Simulation summary

| compound | case | theory | remark | result |
|---|---|---|---|---|
| breaking of the Si-O bond in a cluster model of SiGe, SiH₂(GeH₃)-OH, by HF with H₃O⁺ participation in the aqueous phase | associative reaction path, 1 M etchant as a preformed complex, 3 added explicit waters | ωB97M-V/C-PCM//B3LYP-D4 | this method missed its lab check; the change with temperature is unreliable | log10 of the pseudo-first-order Eyring rate constant per bond in s⁻¹ at 80 °C and 1 mol/L preassociated etchant 3.5 |
| H₃PO₄-induced splitting of Hf(OH)₃-OHf(OH)₃ (HfO₂ model cluster) at its Hf–O bond under aqueous conditions | 2 additional explicit H₂O, etchant at 1 mol L⁻¹, path starting with binding of the new group at the metal center | r²SCAN-D4/SMD//B3LYP-D4 | this method missed its lab check; the change with temperature is unreliable; the metal has fewer neighbors than in many solids, so may react far more easily than its film; the metal may hold too few waters; ωB97M-V's barriers on metals are below measured ones; forms with a further bridge, which can be much lower, were left out | log10 of the reaction rate per bond in 1/s from the Eyring equation at 80 °C with 1 M etchant 6.0; log10 of the reaction rate per bond in 1/s from the Eyring equation at 160 °C with 1 M etchant 7.3 |
| the aqueous cleavage of the Si-O bond of SiF3-OB(OH)2 (a cluster model of borosilicate glass) by acid hydrolysis with H3O⁺ | 3 further explicit waters, etchant at 1 mol/L, associative path | r²SCAN-D4/SMD//B3LYP-D4 | this method missed its lab check; the change with temperature is unreliable; probably too high, as the hydronium must stay beside the bond | log10 of the reaction rate per bond in 1/s from the Eyring equation at 80 °C with 1 M etchant 3.1; log10 of the reaction rate per bond in 1/s from the Eyring equation at 160 °C with 1 M etchant 2.9 |
| aqueous In-N scission with F⁻ as the etching species (InCl₂(H₂O)-NHIn(OH)₂(H₂O) cluster for InN) | 3 additional explicit H₂O, etchant at 1 mol L⁻¹, path starting with binding of the new group at the metal center | PBE0-D3(BJ)/SMD//B3LYP-D4 | this method missed its lab check; the change with temperature is unreliable; the metal has fewer neighbors than in many solids, so may react far more easily than its film; the metal may hold too few waters; ωB97M-V's barriers on metals are below measured ones; forms with a further bridge, which can be much lower, were left out | log10 of the reaction rate per bond in 1/s from the Eyring equation at 80 °C with 1 M etchant 2.6 |
| the aqueous cleavage of the Si-O bond of Si(OH)2-O in the ring Si(OH)2O(SiH2O)4 (a cluster model of SiO2) by HF with H3PO4 | 3 further explicit waters, etchant at 1 mol/L, its parts already together, associative path | LC-ωPBE-D3(BJ)/SMD//B3LYP-D4 | this method missed its lab check; the change with temperature is unreliable | log10 of the pseudo-first-order Eyring rate constant per bond in s⁻¹ at 80 °C and 1 mol/L preassociated etchant 4.5; log10 of the pseudo-first-order Eyring rate constant per bond in s⁻¹ at 160 °C and 1 mol/L preassociated etchant 4.0 |
| attack by two HF(aq) on the SiN_x model cluster Si(OH)₃-NHSi(OH)₃ with rupture of the Si–N bond | associative reaction path, 1 M etchant as a preformed complex, 3 added explicit waters | ωB97M-V/C-PCM//B3LYP-D4 | this method missed its lab check; the change with temperature is unreliable; ωB97M-V's Si-N barriers are far below those from measured etch rates | log10 of the pseudo-first-order Eyring rate constant per bond in s⁻¹ at 80 °C and 1 mol/L preassociated etchant 4.9 |
| aqueous Ta-O scission with F⁻ as the etching species (TaO(OH)₂-OTaO(OH)₂ cluster for Ta₂O₅) | 2 additional explicit H₂O, etchant at 1 mol L⁻¹, path starting with binding of the new group at the metal center | ωB97M-V/C-PCM//B3LYP-D4 | this method missed its lab check; the change with temperature is unreliable; rough, as its top isn't a saddle; the metal has fewer neighbors than in many solids, so may react far more easily than its film; the metal may hold too few waters; ωB97M-V's barriers on metals are below measured ones; forms with a further bridge, which can be much lower, were left out | log10 of the reaction rate per bond in 1/s from the Eyring equation at 80 °C with 1 M etchant 4.6 |
| In–O bond cleavage in In(OH)₂(H₂O)-OIn(OH)₂(H₂O) (In₂O₃ cluster model) by HO₂⁻ in aqueous solution with the anion's O–O bond left intact | 3 additional explicit H₂O, etchant at 1 mol L⁻¹, path starting with binding of the new group at the metal center | PBE0-D3(BJ)/SMD//B3LYP-D4 | this method missed its lab check; the change with temperature is unreliable; the metal has fewer neighbors than in many solids, so may react far more easily than its film; the metal may hold too few waters; ωB97M-V's barriers on metals are below measured ones; forms with a further bridge, which can be much lower, were left out | log10 of the reaction rate per bond in 1/s from the Eyring equation at 80 °C with 1 M etchant 7.8 |
| Ge-H oxidation of the Ge model cluster GeH₂(GeH₃)-H by ClO⁻(aq) | oxidation by a one-step mechanism, 1 mol dm⁻³ etchant, 3 explicit water molecules added | PBE0-D3(BJ)/SMD//B3LYP-D4 | this method missed its lab check; the change with temperature is unreliable; B3LYP-D4 and ωB97M-V disagree, so the saddle may be misplaced; only the oxidant's O transfer was searched, and its Cl transfer may be much faster; ωB97M-V's barriers for Ge and SiGe are far above those from measured etch rates | log10 of the reaction rate per bond in 1/s from the Eyring equation at 80 °C with 1 M etchant -4.3 |
| breaking of the Si-N bond in a cluster model of SiCN, Si(CH₂SiH₃)(OH)₂-NHSiH₃, by H₃PO₄ with H₃O⁺ participation in the aqueous phase | associative reaction path, 1 M etchant as a preformed complex, 3 added explicit waters | r²SCAN-D4/SMD//B3LYP-D4 | this method missed its lab check; the change with temperature is unreliable; ωB97M-V's Si-N barriers are far below those from measured etch rates | log10 of the pseudo-first-order Eyring rate constant per bond in s⁻¹ at 80 °C and 1 mol/L preassociated etchant 4.9; log10 of the pseudo-first-order Eyring rate constant per bond in s⁻¹ at 160 °C and 1 mol/L preassociated etchant 4.2 |
| Si-N cleavage reaction in silicon nitride wet etching by aqueous OH⁻ (model cluster Si(OH)₃-NHSiH₃) | no further explicit waters, etchant at 1 mol/L, associative path | DLPNO-CCSD(T)/CBS//B3LYP-D4 plus ωB97M-V/SMD solvation | this method missed its lab check; the change with temperature is unreliable; with so few waters the barrier may be far off; ωB97M-V's Si-N barriers are far below those from measured etch rates | log10 of the reaction rate per bond in 1/s from the Eyring equation at 80 °C with 1 M etchant 2.1 |
| Nb-O bond breaking by HF₂⁻(aq) in Nb₂O₅ modeled as a NbO(OH)₂-ONbO(OH)₂ cluster | 3 additional explicit H₂O, etchant at 1 mol L⁻¹, path starting with binding of the new group at the metal center | ωB97M-V/SMD//B3LYP-D4 | this method missed its lab check; rough, as its top isn't a saddle; the metal has fewer neighbors than in many solids, so may react far more easily than its film; the metal may hold too few waters; ωB97M-V's barriers on metals are below measured ones; forms with a further bridge, which can be much lower, were left out | log10 of the reaction rate per bond in 1/s from the Eyring equation at 25 °C with 1 M etchant 3.9 |